Computed values

| formula | system | theory | remark | average strontium Born charge along a [e] | average Sr Born charge Z* parallel to b [e] | average Born effective charge of Sr along the c axis [e] | average barium Born charge along a [e] | average Ba Born charge Z* parallel to b [e] | average Born effective charge of Ba along the c axis [e] |
|---|---|---|---|---|---|---|---|---|---|
| perovskite BaTiO3 with 2 Sr for Ba and 2 Zr for Ti in 8 formula units | one quasi-random cell, stress-free, space group Cm, pseudocubic axes a ≤ b ≤ c | PBEsol on r²SCAN+rVV10 geometries | not checked against measurements | 2.58 | 2.58 | 2.61 | 2.75 | 2.75 | 2.83 |